Formula; Symmetry; System; Functional; Remark; Result
Hf1 Nb3 O6; R-3, no. 148; oxygen-site bromine (3-fold site), 1 of 24 replaced; N12; doubtful; calculated largest spacing between adjacent energy levels near the Fermi level 0.686 eV
Ga1 Hf1 V1; I4/mmm, no. 139; -; SCAN+rVV10; -; density of states within about 0.4 eV of the Fermi energy 0.870 states/eV per atom
Mo1 Nb2 S8 Sn1; P3m1, no. 156; neutral sulfur vacancy defect (site 7 of 8), 36-atom supercell; r²SCAN+rVV10; doubtful; "density of states within about 0.4 eV of the Fermi energy 0.340 states/eV per atom; spin polarization ratio near the Fermi energy -20.09 %; net spin magnetisation per cell 6.4 μB; largest on-site spin moment 0.489 μB"
Ti3TaMo8; Immm; (001) surface, 14.3 Å film; hybrid DFT (HSE06); -; density of states within about 0.2 eV of the Fermi energy 0.755 states/eV per atom
Ba3 Bi2 Fe1 O9; P-3m1, no. 164; neutral oxygen vacancy defect (next to 1 Fe), 30-atom supercell; PBEsol+DMFT; -; "max. long-lived d moment (PM state) 4.283 μB; largest instantaneous d-shell moment m_inst 4.373 μB"
Ti2MoWCo6Pt6; I-42m; -; DFT (r2SCAN); -; net magnetic moment μ 0.49 μB/atom
Ag3 Cu1; -; slab cut parallel to the (0001) plane, thickness t ≈ 9 Å; DFT (PBEsol); -; workfunction 4.66 eV
Sr2CuFeO3S; P4/nmm; Y substituting for Sr (9-fold site), 25% Y; DFT (r2SCAN); -; "a-axis length 3.915 Å; relative variation of the volume per atom -1.183 %"
Hf1 O2 Sc6 Zr1; Cm, no. 8; -; MACE-MPA-0 (machine-learned potential); -; "modulus of rigidity (Hill average) 47.31 GPa; isotropic Young's modulus in the Voigt–Reuss–Hill (VRH) scheme 121.2 GPa; maximum zone-centre phonon frequency ω_max of the modelled cell 441.8 cm-1; energy of mixing ΔE_mix (reference states: Sc3ZrO and Sc3HfO, both in space group Cm) 0.686 meV per atom; polycrystalline Poisson's ratio ν (Hill average) 0.281; longitudinal wave speed c_L in a polycrystal 5.587 km/s"
Ga8Te3Se5; Pm; neutral Cu interstitial, 32-atom cell, from the pure elements; rVV10; doubtful; E_form 1.40 eV
Ir8Rh; I4/mmm; (100) surface, 16.2 Å film; DFT (PBEsol); -; workfunction 5.04 eV
Pt1 Ru2 W1; P4/mmm, no. 123; -; DFT (r2SCAN); -; "a-axis length 3.905 Å; c-axis lattice parameter 3.784 Å"
Rh5Pt2; I4/mmm; (100) surface, 5.4 Å film; r²SCAN+SOC; doubtful: the cells may differ in a second way, such as a distortion that only some of them made, so their differences needn't come from the stated change; workfunction 5.11 eV
BaPd3Ga4; P4/mmm; Al substituting for Ga, 1 in 16; hybrid DFT (HSE06); -; substitution energy -0.20 eV
Al6 Co5 Fe1(010) slab; Cmmm, no. 65; 12.0 Å thick; SevenNet-0 (machine-learned potential); -; γ_surf 2.06 J m⁻²
Al3 Ca2 Rh1; R-3m, no. 166; calcium-site strontium, 1 of 8 replaced; BEEF-vdW; -; density of states within about 0.4 eV of the Fermi energy 0.517 states/eV per atom
Hf1 S3 Se3 Sn2; R3, no. 146; -; PET-MAD-S 1.6+D3(BJ) (machine-learned potential); -; "elastic tensor component C44 10.26 GPa; polycrystalline Poisson's ratio ν (Hill average) 0.256"
Ca2 Pd2 Sr1; P4/mbm, no. 127; palladium-site platinum, 1 of 12 replaced; DFT (r2SCAN); -; density of states within about 0.4 eV of the Fermi energy 0.402 states/eV per atom
Ge1 In1 Na1; F-43m, no. 216; neutral interstitial germanium, relative to the pure elements, supercell of 24 atoms; DFT (r2SCAN); -; E_form 2.28 eV
Al3 Cu3 Pt4; P3m1, no. 156; -; hybrid DFT (HSE06); -; density of states within about 0.2 eV of the Fermi energy 0.289 states/eV per atom
Sr2AgGa3Ge4; C222; Sb substituting for Ge (site 1 of 3), 1 in 12; DFT (r2SCAN); -; "c-axis lattice parameter 10.13 Å; mean dopant–neighbour distance over the 4 closest atoms 2.815 Å; relative variation of the volume per atom 2.027 %"
A15 Ta3Au; -; gold-site iron, 1 of 8 replaced; DFT (r2SCAN); -; density of states within about 0.4 eV of the Fermi energy 1.013 states/eV per atom
Ni2SiO4; Fd-3m; Cd substituting for Ni, 1 in 8; AM05+U; -; "calculated largest spacing between adjacent energy levels near the Fermi level 2.904 eV; calculated electronic gap between occupied and empty levels 2.904 eV"
Sc3Cu2Al; P4/mmm; -; DFT (PBEsol); -; "elastic tensor component C33 122.6 GPa; elastic tensor component C44 65.66 GPa; polycrystalline Poisson's ratio ν (Hill average) 0.278; longitudinal wave speed c_L in a polycrystal 5.798 km/s; transverse acoustic velocity v_T in polycrystalline form 3.215 km/s; Θ_D (elastic) 412.0 K"